Computed values

[r2SCAN+rVV10] CaMgTl₂I₆ (Pm): average distance from Ca to its 6 nearest neighbors = 3.108 Å, average distance from Mg to its 6 nearest neighbors = 2.967 Å
[GGA-PBEsol] BaSr₃CaTe₅ (Cm): average distance from Ca to its 6 nearest neighbors = 3.220 Å, average distance from Sr to its 6 nearest neighbors = 3.309 Å
[r²SCAN] ordered Ba₀.₂Ca₀.₈O (C2/m): average distance from Ca to its 6 nearest neighbors = 2.447 Å
[r²SCAN] Sr₃CaMg₂Se₆ (C2): average distance from Ca to its 6 nearest neighbors = 2.983 Å, average distance from Sr to its 6 nearest neighbors = 3.064 Å